{"formula": "Ta", "sg": "Im-3m", "case": "Cr on Ta's site", "xc": "RPBE", "solute local moment [Bohr magnetons]": 0.0, "defect-induced magnetic moment change ΔM [Bohr magnetons]": 0.0}
{"formula": "amorphous Al2O3 surface with an OH density of 7.2 nm⁻²", "case": "MoCl5 adsorbed on a full inhibitor layer of methanethiol (bound by MeSH + OH* → CH3S* + H2O; 4.5 per nm²), 1.11 nm² supercell", "xc": "rev-vdW-DF2//r2SCAN+rVV10", "remark": "not checked against measurements; one patch of a glass that a learned potential made; the slab has a lower form", "non-dissociative adsorption energy (negative if bound) [eV]": -1.42}
{"formula": "4H-SiC", "sg": "P63mc", "case": "B on C's site next to interstitial O, 4H polytype, charge 0, spin 1/2, on the hexagonal site of C, about Cs symmetry", "xc": "HSE06", "remark": "this charge is never the stable one", "combined contribution of all boron atoms to the net spin magnetisation [electrons]": 0.43, "combined contribution of all carbon atoms to the net spin magnetisation [electrons]": 0.23, "combined contribution of all oxygen atoms to the net spin magnetisation [electrons]": 0.09, "combined contribution of all silicon atoms to the net spin magnetisation [electrons]": 0.25}
{"formula": "gaseous NbBr5", "xc": "ωB97X-D3(BJ)", "electric dipole moment [D]": 0.01}
{"formula": "Si44N62H26 model of a-SiN:H with 20% hydrogen content", "case": "reaction Si-H + HBr → Si-Br + H2 of one molecule with one Si-H bond, attack at Si bearing 1 H and 3 N, leaving H attached to 1 Si, one 1.48 Å bond chosen as representative", "xc": "PBE0-D3(BJ) on r2SCAN+rVV10 geometries", "remark": "the glass is a bond-switching model", "theoretical E_g (Γ point, unreacted cell without the molecule) [eV]": 6.01, "theoretical E_g (supercell, Γ, pre-reaction complex) [eV]": 5.97, "theoretical zone-center band gap of the transition-state supercell [eV]": 4.39, "theoretical cell bandgap at the Γ point after the reaction [eV]": 5.95}
{"formula": "clean TiSi2(001) with the C54 structure", "case": "HfCl4 adsorbed on a full inhibitor layer of bis(dimethylamino)dimethylsilane (bound by SiMe2(NMe2)2 → SiC4H12N* + C2H6N*; 1.3 per nm²), less one molecule per cell,, at a gas pressure of 10 Pa, in a 1.57 nm² simulation cell", "xc": "transition-state theory on r2SCAN+rVV10", "remark": "not checked against measurements; the slab has a lower form; with estimated vibrations", "common logarithm of the fraction of sites occupied by the intact molecule at equilibrium at 250 °C, disregarding reactions": 0.0}
{"formula": "pair of neutral Al and Cs atoms in vacuum", "case": "lowest electronic state found, head-on collision, vs. center-of-mass energy", "xc": "scalar-relativistic CCSD(T)", "remark": "not checked against measurements", "minimum internuclear distance at a collision energy of 1 eV [Å]": 2.438, "minimum internuclear distance at a collision energy of 3 eV [Å]": 2.157, "minimum internuclear distance at a collision energy of 10 eV [Å]": 1.793, "minimum internuclear distance at a collision energy of 30 eV [Å]": 1.463, "minimum internuclear distance at a collision energy of 100 eV [Å]": 1.097, "minimum internuclear distance at a collision energy of 300 eV [Å]": 0.806}
{"formula": "GaP", "case": "W(Ga) defect, total magnetic moment 1 μB for q = 0 and 0 μB for q = -1", "xc": "HSE06", "remark": "such barriers missed their lab check, and real ones can be far lower", "classical electron capture barrier at charge 0 from the configuration coordinate diagram [eV]": 1.22, "ΔE_b for e⁻ capture (Marcus), initial charge state 0 [eV]": 1.21}
{"formula": "gas-phase reaction [ScH3]2 → 2 ScH3", "xc": "r2SCAN-D4//PBE0-D3(BJ)", "remark": "not checked against measurements", "enthalpy of dissociation at 298 K [kJ/mol]": 283.4}
{"formula": "the gas-phase dissociation GeF4(OH2)⁺ (in loosely held pieces) → GeF3(OH2)⁺ + F", "xc": "ωB97M-V//ωB97X-D3(BJ)", "remark": "not checked against measurements; DFT may falsely share the charge between the ion's pieces", "D(0 K) [eV]": 0.99}
{"formula": "NiAl", "sg": "Pm-3m", "case": "B on Al's site", "xc": "r2SCAN", "remark": "not checked against measurements", "relative formation energy of B (most stable site = 0) under extreme Ni-rich conditions, at which a native defect forms at no energy cost [eV]": 0.00, "relative formation energy of B (most stable site = 0) under extreme Al-rich conditions, at which a native defect forms at no energy cost [eV]": 0.35, "E_f − E_f,min for B sites at mid-range chemical potentials [eV]": 0.00}
{"formula": "bare AlN(10-10)", "xc": "r2SCAN+rVV10", "remark": "a thin slab's edges, which may be those of its other face", "VBM vs. vacuum [eV]": -5.83, "vacuum-aligned conduction band minimum [eV]": -2.68}